Simulation summary

cubic TaCu₂ intermetallic [No. 227] was studied in MACE-MPA-0 (machine-learned potential), where its volume equals 13.7 Å3/atom. Within r²SCAN, orthorhombic IrCu₂Al₄ intermetallic [No. 65] (pressure: 1.5 GPa) is found to have a density of electronic states g(E) within roughly 0.2 eV on either side of the Fermi level of 0.225 states/eV per atom. tetragonal uranium nickel germanide UNi₂Ge₂ [No. 139] ((100)-plane biaxial strain: +1%) was studied in PBEsol, where its density of electronic states g(E) within roughly 0.4 eV on either side of the Fermi level equals 1.686 states/eV per atom, its maximum atom-resolved spin moment equals 1.812 μ_B, its total energy per atom referenced to zero strain equals 1.831 meV/atom and its mean in-plane stress (negative in compression) equals 1.798 GPa. monoclinic AlLaSeTe [No. 6] was studied in r²SCAN, where its formation energy per atom equals -1.37 eV atom⁻¹. tetragonal MnPt₃Ni₄ intermetallic [No. 123] ((001)-plane biaxial strain: -0.5%) was studied in PBEsol (remark: not the ground state), where its total energy per atom referenced to zero strain equals 0.451 meV/atom and its mean in-plane stress (negative in compression) equals -1.149 GPa. Within r²SCAN, orthorhombic OsFeNi₄ intermetallic [No. 47] (remark: doubtful: it includes the strain energy of another functional's geometry) is found to have a formation energy per atom of 0.04 eV atom⁻¹. TiMoHfO9 [P4mm] was studied in HISS (remark: doubtful: the cell isn't fully relaxed), where its net magnetization equals 0.33 μB per atom. rhombohedral lead zinc telluride PbZnTe₂ [No. 160] ((0001)-plane biaxial strain: -1%) was studied in LDA, where its frequency of the lowest Γ-point optical mode (negative values denote imaginary frequencies) equals 23.05 1/cm. Within EAM (force field), Fe2Co3Pd4 [C2/m] (remark: without LO-TO splitting) is found to have an ω_max(Γ) of 247 1/cm. Within r2SCAN+rVV10, YCrO3 [Pnma] (+1.6% uniaxial strain along [100]) (remark: not the ground state) is found to have a direction-averaged hole mass m_h (harmonic mean) of 2.683 m0 and a maximum atom-resolved spin moment of 2.826 μ_B. In the lab, unstrained YCrO3 (Pnma) shows an ordered moment of 2.96 μB (for Cr, 4.2 K). Within r²SCAN, monoclinic BrC₃N [No. 11] is found to have a direction-averaged hole mass m_h (harmonic mean) of 1.679 m0. Within r²SCAN, monoclinic AlGaIn₂N₅Sc [No. 8] is found to have a volume of 13.3 Å3/atom. Within HSEsol, tetragonal cadmium cobalt platinum nitride Cd₂CoPtN [No. 123] is found to have a bulk elastic modulus of 147 GPa. Within rev-vdW-DF2, monoclinic N (elemental nitrogen) [No. 12] (pressure: 2 GPa) is found to have a m_e* of 1.57 m0. monoclinic In₂S₂ScSi [No. 15] (pressure: 4 GPa) was studied in PBEsol, where its density of electronic states g(E) within roughly 0.4 eV on either side of the Fermi level equals 0.310 states/eV per atom. Within PBEsol, rhombohedral cesium gold arsenide Cs₅AuAs₂ [No. 166] (remark: doubtful) is found to have an ε_∞ (isotropic average) of 7.931 and a mean long-wavelength refractive index of 2.816.